First-principles data

Compound  System  Method  ¹³C isotropic hyperfine parameter a_iso [MHz]  Dipolar ¹³C hyperfine coupling constant T (A∥ = a_iso + 2T) [MHz]  Voronoi spin population of the atom [electrons]
4H-SiC  vacancy–O complex (V_Si–O_C), 4H polytype, charge -1, spin 1/2, on the hexagonal site of C and the quasi-cubic site of Si, about C1 symmetry, nucleus: C with 3 Si at 1.78 to 1.79 Å, 3.37 Å from the atom with the most spin  DD-PBE0 on HSE06 geometries  21.0  7.96  0.087